W2TaSi6 (space group C2/m); PBE; formation enthalpy: -0.36 eV per atom
B2 CoFe (space group Pm-3m); PBEsol; formation enthalpy: -0.04 eV per atom